(001) orthorhombic SeTe surface (space group P2$_1$2$_1$2$_1$, #19), d$_{slab}$ = 11.2 Å
functional: DFT (LDA)
remark: doubtful: it includes the strain energy of another functional's geometry
E$_{surf}$: 0.22 J m-2

(110) orthorhombic MgSb$_2$Sn$_2$ surface (space group Cmc2$_1$, #36), d$_{slab}$ = 9.1 Å
functional: DFT (r2SCAN)
E$_{surf}$: 0.44 J m-2

(100) monoclinic Co$_2$Ni$_2$Ru surface (space group C2/m, #12), d$_{slab}$ = 3.6 Å
functional: DFT-PBEsol
E$_{surf}$: 2.74 J m-2

tetragonal LiGaO$_2$ (lithium gallate) (space group I$\bar{4}$2d, #122), (110) facet, d$_{slab}$ = 9.5 Å
functional: DFT-PBEsol
E$_{surf}$: 1.32 J m-2

(10$\bar{1}$1) rhombohedral Pt$_3$Ru$_2$ surface (space group R$\bar{3}$m, #166), d$_{slab}$ = 7.0 Å
functional: hybrid DFT (HSE06)
remark: doubtful: it includes the strain energy of another functional's geometry
E$_{surf}$: 2.43 J m-2

(11$\bar{2}$0) rhombohedral AsSSc$_2$ surface (space group R$\bar{3}$m, #166), d$_{slab}$ = 9.3 Å
functional: DFT (r2SCAN)
E$_{surf}$: 1.26 J m-2

(001) tetragonal Ru$_2$W surface (space group I4$_1$/amd, #141), d$_{slab}$ = 17.6 Å
functional: MACE-MPA-0 (machine-learned potential)
E$_{surf}$: 2.98 J m-2

(100) tetragonal CuOPU surface (space group P4/nmm, #129), d$_{slab}$ = 3.7 Å
functional: MACE-MPA-0 (machine-learned potential)
E$_{surf}$: 1.03 J m-2

(110) cubic Ag$_2$CaIn surface (space group Fm$\bar{3}$m, #225), d$_{slab}$ = 9.8 Å
functional: DFT-PBEsol
E$_{surf}$: 0.75 J m-2

(10$\bar{1}$0) hexagonal CuIn$_3$La$_3$Pt$_2$ surface (space group P$\bar{6}$2m, #189), d$_{slab}$ = 6.7 Å
functional: DFT (r2SCAN)
E$_{surf}$: 1.16 J m-2

(010) monoclinic K$_2$PbSSe surface (space group P2$_1$/m, #11), d$_{slab}$ = 10.8 Å
functional: r2SCAN+rVV10
remark: doubtful: it includes the strain energy of another functional's geometry
E$_{surf}$: 0.31 J m-2

Sr2TiO3F2 (space group P4/nmm), (100) surface, 3.8 Å film
functional: DFT (r2SCAN)
E$_{surf}$: 0.62 J m-2

(11$\bar{2}$0) trigonal AcBi$_2$Li$_2$Rb surface (space group P$\bar{3}$m1, #164), d$_{slab}$ = 7.3 Å
functional: BEEF-vdW
remark: doubtful: it includes the strain energy of another functional's geometry
E$_{surf}$: 0.55 J m-2

(110) cubic AuInZr surface (space group F$\bar{4}$3m, #216), d$_{slab}$ = 20.4 Å
functional: r2SCAN+SOC
remark: doubtful: it includes the strain energy of another functional's geometry
E$_{surf}$: 1.80 J m-2

ZrSnS4 (space group Imma), (110) surface, 5.1 Å film
functional: optB88-vdW
E$_{surf}$: 0.55 J m-2

triclinic CuTa$_2$O$_6$ (copper(II) tantalate) (space group P$\bar{1}$, #2), (001) facet, d$_{slab}$ = 17.8 Å
functional: DFT-PBEsol
remark: not the ground state
E$_{surf}$: 1.36 J m-2

(10$\bar{1}$0) rhombohedral Br$_3$InSn surface (space group R$\bar{3}$, #148), d$_{slab}$ = 4.5 Å
functional: PET-OMAD-S (machine-learned potential)
E$_{surf}$: 0.09 J m-2

(11$\bar{2}$0) rhombohedral Al$_3$Cu$_3$Ni surface (space group R3m, #160), d$_{slab}$ = 5.4 Å
functional: HSEsol
remark: doubtful: it includes the strain energy of another functional's geometry
E$_{surf}$: 1.56 J m-2

(010) orthorhombic AuCa$_3$Pd$_2$ surface (space group Cmmm, #65), d$_{slab}$ = 7.4 Å
functional: hybrid DFT (HSE06)
remark: doubtful: it includes the strain energy of another functional's geometry
E$_{surf}$: 0.73 J m-2

(110) tetragonal Al$_5$Ni$_4$Rh surface (space group P4/mmm, #123), d$_{slab}$ = 4.1 Å
functional: hybrid DFT (HSE06)
remark: doubtful: it includes the strain energy of another functional's geometry
E$_{surf}$: 1.87 J m-2

CaScSe2 (space group R-3m), (10-10) surface, 4.5 Å film
functional: hybrid DFT (HSE06)
remark: doubtful: it includes the strain energy of another functional's geometry
E$_{surf}$: 0.76 J m-2

Cr4Ga (space group I4/m), (100) surface, 9.5 Å film
functional: DFT-PBEsol
remark: doubtful
E$_{surf}$: 2.91 J m-2

LaCoBC (space group P4/nmm), (100) surface, 9.3 Å film
functional: HISS
remark: doubtful: it includes the strain energy of another functional's geometry
E$_{surf}$: 0.84 J m-2

(110) tetragonal Al$_3$CoCuNi surface (space group P4mm, #99), d$_{slab}$ = 6.1 Å
functional: hybrid DFT (HSE06)
remark: doubtful: it includes the strain energy of another functional's geometry
E$_{surf}$: 1.60 J m-2

MgPbSe2 (space group R3m), (11-20) surface, 12.0 Å film
functional: DFT (LDA)
remark: doubtful: it includes the strain energy of another functional's geometry
E$_{surf}$: 0.54 J m-2

(100) orthorhombic Al$_3$MoTi$_2$ surface (space group Cmmm, #65), d$_{slab}$ = 4.1 Å
functional: hybrid DFT (HSE06)
remark: doubtful: it includes the strain energy of another functional's geometry
E$_{surf}$: 1.75 J m-2

Ti2Mo3 (space group C2/m), (100) surface, 6.3 Å film
functional: DFT (r2SCAN)
E$_{surf}$: 2.50 J m-2

(11$\bar{2}$0) rhombohedral Ag$_6$Al surface (space group R$\bar{3}$, #148), d$_{slab}$ = 3.8 Å
functional: DFT (r2SCAN)
E$_{surf}$: 1.08 J m-2

Ti2RhNiSb2 (space group R3m), (11-20) surface, 4.2 Å film
functional: hybrid DFT (HSE06)
remark: doubtful: it includes the strain energy of another functional's geometry
E$_{surf}$: 1.38 J m-2

(11$\bar{2}$0) trigonal Co$_2$NiPd$_3$ surface (space group P3m1, #156), d$_{slab}$ = 6.6 Å
functional: PET-OMat-S (machine-learned potential)
E$_{surf}$: 1.72 J m-2

(110) tetragonal HLiPd surface (space group P4/mmm, #123), d$_{slab}$ = 21.4 Å
functional: hybrid DFT (HSE06)
remark: doubtful: it includes the strain energy of another functional's geometry
E$_{surf}$: 0.86 J m-2

(001) monoclinic Au$_2$Pd$_3$Sn$_2$ surface (space group C2/m, #12), d$_{slab}$ = 13.1 Å
functional: DFT-PBEsol
E$_{surf}$: 1.01 J m-2